DFT results

Crystal, Symmetry, Functional, Remark, "E_mix (ref. YS2 and ScS2, both C2/m) [meV per atom]"
YSc3S8, #1, HSE06, doubtful: it includes the strain energy of another functional's geometry, 10.62
Y3ScS8, #1, HSE06, doubtful: it includes the strain energy of another functional's geometry, 10.25